DFT (PBE) run on NbBiLi2S6 (space group R3), fixed Li2TaNbS6 cell finished: mean distance to the nearest neighbour = 2.409 Å, mean distance from the Bi site to its 6 nearest neighbours = 2.713 Å
DFT (PBEsol) run on Te2P2O9 (space group Cc), uniaxial strain ∥ [100]: +1% finished: longest distance from O to its first shell of neighbours = 1.921 Å, mean transverse strain = -0.262 %
DFT (r2SCAN) run on LiMoSe2 (space group R-3m) finished: density of states within about 0.2 eV of the Fermi level = 0.760 states/eV per atom, mean Fermi velocity = 3.172 10⁵ m/s
DFT (PBEsol) run on SnGeSi4O12 (space group C2), -1.6% (001) biaxial strain (remark: doubtful) finished: hole mass (harmonic mean over directions) = 4.118 m_e
GFN1-xTB (tight binding) run on GaIn2P3 (space group P3m1), +2% (0001) biaxial strain finished: energy relative to the unstrained cell = 7.602 meV/atom, mean in-plane stress, positive in tension = 2.400 GPa
r²SCAN+D3(BJ) run on ordered In0.75Ga0.25Se0.5S0.5 (space group P3m1), -1.5% (0001) biaxial strain finished: mean electron effective mass = 0.16 electron masses
DFT (r2SCAN) run on ordered Zr0.25Ti0.75O2 (space group C222), +1.6% (010) biaxial strain (remark: doubtful) finished: hole mass (harmonic mean over directions) = 2.176 m_e
MACE-MPA-0 (machine-learned potential) run on Mg4GeSiO8 (space group P3m1), +3% biaxial strain in the (0001) plane finished: energy relative to the unstrained cell = 11.85 meV/atom, mean in-plane stress, positive in tension = 5.407 GPa
PBE0 run on In2TeS (space group Fmmm) finished: computed band gap = 0.90 eV
optB88-vdW run on ScPb2SbO6 (space group P4/mmm) finished: mean electron effective mass = 0.33 electron masses
hybrid DFT (HSE06) run on Pb3ZrTi2O9 (space group Cmmm), at 7.5 GPa finished: computed band gap = 3.22 eV
SevenNet-l3i5 (machine-learned potential) run on AlGaScN3 (space group Cmmm) finished: bulk modulus = 215 GPa
Stillinger-Weber (force field) run on ordered HgS0.5Se0.25Te0.25 (space group P1), P1 configuration, 50% heteroatomic pairs finished: energy relative to the Cm order with 46% unlike pairs = -3.113 meV/atom
vdW-DF-C09 run on TiWO4 (space group I-4m2), on the lattice of NbWO4 finished: density of states within about 0.2 eV of the Fermi level = 0.353 states/eV per atom
DFT (PBEsol) run on SnMnLi2S4 (space group I-42m) finished: computed band gap = 0.61 eV
DFT (PBE) run on In2PAs (space group P-4m2) finished: volume = 27.9 Å³ per atom
DFT (r2SCAN) run on MnTi2Ca2O8 (space group C2/m) finished: largest spin moment on one atom = 2.503 μB
DFT (PBEsol) run on GaScO3 (space group C2/m) finished: mean electron effective mass = 0.43 electron masses
r²SCAN+rVV10 run on maricite MnNaPO4, -1.5% equibiaxial strain in (100), other strain components zero (remark: not the ground state) finished: largest spin moment on one atom = 4.171 μB
DFT (PBE) run on Al5PAs4 (space group R3m), +2% biaxial strain in the (0001) plane finished: volume = 23.7 Å³ per atom
DFT-LDA run on Ga4C (space group R-3m) finished: formation energy = 0.42 eV per atom
DFT (PBEsol) run on CuPt2Fe (space group Pmmm), uniaxial strain ∥ [010]: +2% finished: density of states within about 0.4 eV of the Fermi level = 0.736 states/eV per atom, largest spin moment on one atom = 3.080 μB, energy relative to the unstrained cell = 2.766 meV/atom, uniaxial stress, positive in tension = 3.341 GPa
PBE+U run on MnZn2P2O9 (space group I4cm) finished: lattice constant a = 9.103 Å, lattice constant c = 9.146 Å
hybrid DFT (HSE06) run on GaTe, sheet finished: computed band gap = 2.11 eV